| crystal | symmetry | theory | reflectance at 450 nm [%] | reflectance at 550 nm [%] | reflectance at 633 nm [%] | reflectance at 650 nm [%] |
|---|---|---|---|---|---|---|
| RhCoV2 | P4/mmm | r²SCAN | 64 | 60 | 61 | 62 |
| BaZn3 | Pmmn | r²SCAN | 46 | 51 | 60 | 61 |
| Zn4CuMg5 | P4/mmm | r²SCAN | 82 | 83 | 90 | 90 |
| Pt2RuY3 | Cmmm | r²SCAN | 42 | 51 | 56 | 58 |
| AuPd9Nb2 | P4/mmm | r²SCAN | 61 | 65 | 65 | 65 |
| GaPdCaGe2 | I-4m2 | r²SCAN | 51 | 51 | 51 | 50 |
| In4Pt3Ba | R-3m | r²SCAN | 44 | 68 | 69 | 69 |
| La3MgCu2 | P4/mmm | r²SCAN | 57 | 54 | 59 | 60 |
| Nb2MoS6 | C2/m | r2SCAN+rVV10 | 32 | 43 | 41 | 41 |
| Fe3Ni2 | P4/mmm | r²SCAN | 58 | 62 | 61 | 60 |
| PtSc3C4 | Immm | r²SCAN | 38 | 44 | 40 | 40 |
| Al4Au2Ca3 | C2/m | r²SCAN | 56 | 60 | 63 | 63 |